Calculated properties

With r2SCAN, we obtain for an O atom (bonded to 3 In and 1 Zn; 3.87 Å from the defect) at an O vacancy (charge 0; the missing O was bonded to 2 In and 1 Ga; nearest metals Ga at 1.4 Å, In at 1.7 Å, In at 2.3 Å, Ga at 3.3 Å and Zn at 3.8 Å) in amorphous InGaZnO4 of low density (4.75 g/cm³) (remark: not checked against measurements; a learned potential made the glass; with the core hole its sign may differ) an initial-state O 1s core-level binding energy shift relative to the O average in the defect-free film of -0.08 eV and an O 1s binding energy shift in the initial-state approximation, relative to the same atom without the defect of -0.08 eV.
Calculations on an O atom (bonded to 1 In, 1 Ga and 1 Zn; 3.61 Å from the defect) at an O vacancy holding two H (charge +2; as one H on metal and a hydroxyl; the missing O was bonded to 1 In and 3 Zn; nearest metals Zn at 1.7 Å, Zn at 2.2 Å, Zn at 2.2 Å, In at 2.5 Å and Zn at 3.0 Å) in amorphous In-Ga-Zn oxide (In:Ga:Zn = 2:1:3) with r2SCAN (remark: not checked against measurements; a learned potential made the glass; without the cell's charged background, about 0.2 eV higher per unit of positive charge; with the core hole its sign may differ) yield an initial-state O 1s core-level binding energy shift relative to the O average in the defect-free film of 0.33 eV and an O 1s binding energy shift in the initial-state approximation, relative to the same atom without the defect of 0.02 eV.
Calculations on an O atom (bonded to 1 Ga and 2 Zn; 3.91 Å from the defect) at interstitial H (charge +1; as a hydroxyl; nearest metals Ga at 2.3 Å, Zn at 2.4 Å, Zn at 2.7 Å, Zn at 2.7 Å and Ga at 3.2 Å) in amorphous In-Ga-Zn oxide (In:Ga:Zn = 1:3:2) with r2SCAN (remark: not checked against measurements; a learned potential made the glass; without the cell's charged background, about 0.2 eV higher per unit of positive charge; with the core hole its sign may differ) yield an initial-state O 1s core-level binding energy shift relative to the O average in the defect-free film of 0.02 eV and an O 1s binding energy shift in the initial-state approximation, relative to the same atom without the defect of 0.17 eV.
Calculations on an O atom (bonded to 4 In; 3.28 Å from the defect) at interstitial H (charge -1; as H on metal; nearest metals In at 1.9 Å, In at 1.9 Å, In at 3.0 Å, In at 3.1 Å and In at 3.4 Å) in amorphous In-Zn oxide (In:Zn = 2:1) with r2SCAN (remark: not checked against measurements; a learned potential made the glass; the structure isn't a minimum in HSE06; usually not the lowest form at this charge; without the cell's charged background, about 0.2 eV higher per unit of positive charge; with the core hole its sign may differ) yield an initial-state O 1s core-level binding energy shift relative to the O average in the defect-free film of -0.17 eV and an O 1s binding energy shift in the initial-state approximation, relative to the same atom without the defect of -0.06 eV.